{"compound": "SnPbS2", "space_group": "Pm", "method": "hybrid DFT (HSE06)", "remark": "doubtful: it includes the strain energy of another functional's geometry", "ΔH_f [eV atom⁻¹]": -0.5}
{"compound": "HgMgSe2", "space_group": "Pmc21", "system": "+3.6% biaxial strain in the (001) plane", "method": "PET-OMAD-S+D3(BJ) (machine-learned potential)", "remark": "without LO-TO splitting", "highest optical phonon frequency at Γ [cm⁻¹]": 274}
{"compound": "Cd5Se3Te2", "space_group": "Imm2", "system": "-0.8% biaxial strain in the (010) plane", "method": "DFT (r2SCAN)", "remark": "without LO-TO splitting", "highest optical phonon frequency at Γ [cm⁻¹]": 190}
{"compound": "Mn2CoZn", "space_group": "P4mm", "system": "+0.75% biaxial strain in the (100) plane", "method": "rev-vdW-DF2", "magnetization M [μB per atom]": 1.6}
{"compound": "cubic Zr3N4", "method": "DFT-LDA", "theoretical lowest direct bandgap [eV]": 0.799, "experiment": "band gap = 1.6 eV (cubic (c-Zr3N4))"}
{"compound": "Al2PSb", "space_group": "R3m", "method": "DFT (PBEsol)", "mean atomic volume [A^3/atom]": 25}
{"compound": "MnSiO3", "space_group": "Pmma", "method": "TASK", "remark": "not the ground state; doubtful", "directional harmonic mean hole mass ⟨1/m_h*⟩⁻¹ [m_0]": 3.150}
{"compound": "Ge3Si7", "space_group": "R3m", "system": "+1.5% biaxial strain in the (0001) plane", "method": "DFT-LDA", "mean atomic volume [A^3/atom]": 21}
{"compound": "YPt2Al3", "space_group": "P6/mmm", "method": "DFT (PBEsol)", "frequency of the lowest Γ-point optical mode (negative values denote imaginary frequencies) [cm⁻¹]": 98.44}
{"compound": "B2 CoFe", "system": "+2.4% biaxial strain in the (110) plane", "method": "r²SCAN-L", "magnetization M [μB per atom]": 2.3, "experiment": "unstrained CoFe (ordered CsCl type, Pm-3m): saturation moment per atom = 2.5 μB (298 K, atomically ordered, approximate value)"}
{"compound": "Ba4Te3Se", "space_group": "Pm-3m", "method": "r²SCAN+D3(BJ)", "frequency of the lowest Γ-point optical mode (negative values denote imaginary frequencies) [cm⁻¹]": 43.33, "one-third of the trace of the high-frequency dielectric tensor": 5.236, "direction-averaged n(0)": 2.288, "optical birefringence (extraordinary minus ordinary)": 0.000}
{"compound": "Cd3STe2", "space_group": "Imm2", "method": "Stillinger-Weber (force field)", "frequency of the lowest Γ-point optical mode (negative values denote imaginary frequencies) [cm⁻¹]": 68.35}
{"compound": "BiNbO4", "space_group": "I41/a", "method": "DFT (PBEsol)", "directional harmonic mean hole mass ⟨1/m_h*⟩⁻¹ [m_0]": 1.258}
{"compound": "MoNi3Al2", "space_group": "P4/mmm", "method": "hybrid DFT (HSE06)", "near-Fermi-level density of states (DOS, window half-width ≈ 0.4 eV) [states/eV per atom]": 0.469}
{"compound": "TiSi5C6", "space_group": "R3", "method": "DFT (PBEsol)", "static dielectric constant κ": 14}
{"compound": "K2CdBr2Cl2", "space_group": "C2/m", "system": "-0.75% biaxial strain in the (001) plane", "method": "MS0", "theoretical lowest direct bandgap [eV]": 4.221}